initially bare amorphous InGaZnO4, then modified (added HF: 6.0 per nm²), recoil ejection of F from the surface, kick along the outward normal to the F atom, which has 1 F-Zn and 1 F-In bonds to the surface and lies 0.38 Å below the highest atom, 1.16 nm² cell at 0 K, one trajectory after a recoil of 6.129 eV by r²SCAN molecular dynamics (remark: the fragment may still share charge with the slab where its flight was stopped; a learned potential made the glass) → upward displacement of the F atom at 6.98 fs 0.54 angstrom, upward displacement of the F atom at 14.68 fs 1.07 angstrom, upward displacement of the F atom at 21.92 fs 1.51 angstrom, upward displacement of the F atom at 30.92 fs 2.00 angstrom, upward displacement of the F atom at 41.42 fs 2.51 angstrom, upward displacement of the F atom at 53.42 fs 3.04 angstrom